DFT results

clean GaN(0001)-2×2 with Ga adatoms, neutral Sb atom on N's site, 1.05 nm² cell by r2SCAN+rVV10 (remark: includes a rearrangement of the surface) => Bader charge of the Sb atom (in the fourth atomic layer) -0.76 e